Computed values

compound & system & functional & remark & result \\
\hline
amorphous mixed oxide of indium, gallium and zinc in the atomic proportions 1:1:4 & Zn atom (neighbours O at 1.87, 1.88 and 1.96 Å; nearest metal Zn at 2.86 Å; 2.35 Å from the defect) at an O vacancy (charge +2; the missing O was bonded to 1 Ga and 2 Zn; nearest metals Zn at 2.1 Å, Zn at 2.3 Å, Ga at 2.9 Å, Zn at 3.1 Å and Zn at 3.2 Å) & LAK on r2SCAN geometries & such values missed their lab check; a learned potential made the glass & quadrupole coupling C_Q of ⁶⁷Zn 50.8 MHz; field-gradient asymmetry η 0.37 \\
Ga-Zn-O in the amorphous phase (Ga:Zn at. ratio 1:5) & Zn atom (bonded to 4 O; 2.55 Å from the defect) at interstitial H (charge +1; as a hydroxyl; nearest metals Zn at 2.5 Å, Ga at 2.5 Å, Zn at 2.5 Å, Zn at 2.6 Å and Zn at 2.7 Å) & r²SCAN & such values missed their lab check; a learned potential made the glass & quadrupole coupling C_Q of ⁶⁷Zn 24.0 MHz; field-gradient asymmetry η 0.53 \\
amorphous In-Ga-Zn oxide (In:Ga:Zn = 1:1:2) & Zn atom (bonded to 4 O; 3.67 Å from the defect) at interstitial H (charge +1; as a hydroxyl; nearest metals Zn at 2.3 Å, Zn at 2.4 Å, Ga at 2.8 Å, Zn at 3.1 Å and Ga at 3.2 Å) & r²SCAN & such values missed their lab check; a learned potential made the glass & quadrupole coupling C_Q of ⁶⁷Zn 30.1 MHz; field-gradient asymmetry η 0.78 \\
amorphous In-Ga-Zn oxide (In:Ga:Zn = 5:1:6) & Zn atom (bonded to 5 O at 1.99 to 2.27 Å) (the higher in coupling of 2 such), defect-free, quenched sample 6 & HSE06 on r2SCAN geometries & such values missed their lab check; a learned potential made the glass & quadrupole coupling C_Q of ⁶⁷Zn 14.3 MHz \\